Calculated properties

According to HISS, an unsaturated bond on a Si atom bonded to three O atoms, close to the interface of SiO2 on Si(110) (4.3 Å into the amorphous SiO2 from interface 2, total charge 0, reaction: Si• + H2 → Si-H + H) (remark: one path at one site in one model; the products have a lower arrangement; the same calculation in HSE06 missed its lab check) has a reverse barrier of 0.15 eV.
According to PBE0-D3(BJ)/SMD//B3LYP-D4, the aqueous cleavage of the Si-N bond of Si(OSiH3)3-NHSiH3 (a cluster model of silicon oxynitride) by OH⁻ (3 further explicit waters, etchant at 1 mol/L, associative path) (remark: this method missed its lab check) has a Gibbs energy of the reactant complex relative to the separated reactants (25 °C) of 32.2 kJ/mol, a Gibbs energy of the first transition state relative to the separated reactants (Si-O forms, 25 °C) of 48.9 kJ/mol, a Gibbs energy of the first intermediate relative to the separated reactants (adduct, 25 °C) of 5.0 kJ/mol, a Gibbs energy of the second transition state relative to the separated reactants (H transfer, 25 °C) of 40.8 kJ/mol, a Gibbs energy of the second intermediate relative to the separated reactants (adduct, 25 °C) of 30.4 kJ/mol and a Gibbs energy of the product complex relative to the separated reactants (25 °C) of -33.9 kJ/mol.
At the B2GP-PLYP-D3(BJ)//ωB97X-D3(BJ) level, the gas-phase dissociation Te(iPr)Cl → Te(iPr) + Cl (remark: not checked against measurements; a structure keeps a stray imaginary mode) shows a bond dissociation energy at 0 K of 2.62 eV.
According to rev-vdW-DF2, an ordered monolayer of the thiol C18H38S (R-SH → RS* + ½ H2, R = octadecyl) on Ag(111) (clean surface) (molecules packed at 4.63 per nm², 1 to a cell) (remark: without the metal adatoms that real thiolates bind) has a number of gauche bonds in the tails of 0 per cell, a mean number of bonds to the surface of 2 per molecule and a mean bond length from the molecule's S to the surface's Ag of 2.53 Å.